DFT results

tetragonal rutile SnO2, Rh_Sn, net spin 1 μB at charge 0 and 0 μB at charge -1 by HSE06 + one-dimensional multiphonon theory (remark: other routes probably dominate; such values missed their lab check badly, and real capture can be far faster) => hole-capture cross section of the -1 charge state at 150 K, direct multiphonon process 1.3e-19 cm², hole-capture cross section of the -1 charge state at 450 K, direct multiphonon process 5.8e-19 cm², C_p (300 K, direct multiphonon capture, defect charge q = -1 before capture) 1.8e-12 cm³/s, local Arrhenius activation energy of the cross-section for capturing a hole at charge -1, near 300 K 0.05 eV